Calculated properties

* tetragonal Fe1 Ni3 Pt4 in #115, neutral antisite iron on the nickel sublattice (next to 4 Ni and 8 Pt), 32-atom simulation cell: LDA density of states within about 0.4 eV of the Fermi level 1.287 states/eV per atom, spin polarisation near the Fermi level -22.25 %, net spin moment of the cell 24.86 μB, largest spin moment on one atom 2.796 μB